First-principles data

At the r2SCAN meta-GGA level, ordered K0.5Na0.5TcCl6 (No. 166) shows a calculated E_gap of 0.00 eV. At the PBEsol+DMFT level, BiNi2SbAs2 (No. 4) shows a calculated E_gap of 0.00 eV. At the HSE06 hybrid DFT level, a ScY2N3(010) slab (No. 71) (slab thickness = 9.5 Å) shows a calculated E_gap of 1.16 eV. According to HSE06 hybrid DFT, Sn2Mg2GeO8 (No. 5) has a calculated E_gap of 4.41 eV. According to HSE06 hybrid DFT, CdTl2GeS4 (No. 121) has a calculated E_gap of 1.64 eV. At the HSE06 hybrid DFT level, a ScYCSe(11-20) slab (No. 186) (slab thickness = 7.2 Å) shows a calculated E_gap of 1.74 eV. At the r2SCAN meta-GGA level, a VTiN(11-20) slab (No. 156) (slab thickness = 7.2 Å) shows a calculated E_gap of 0.00 eV. At the HSE06 hybrid DFT level, a Cu4Hf3Si2(10-10) slab (No. 189) (slab thickness = 5.4 Å) shows a calculated E_gap of 0.00 eV. According to HSE06 hybrid DFT, a Pt3Ti(100) slab (No. 139) (slab thickness = 5.8 Å) has a calculated E_gap of 0.00 eV. According to HSE06 hybrid DFT, the (10-10) surface of Pd3Ni3Ge2Si (P-62m) (5.4 Å film) has a calculated E_gap of 0.00 eV. According to HISS, an InAu2Lu2(100) slab (No. 127) (slab thickness = 3.9 Å) has a calculated E_gap of 0.00 eV. According to GGA-PBEsol, the (001) surface of RuRh5Al6 (Immm) (18.9 Å film) has a calculated E_gap of 0.00 eV.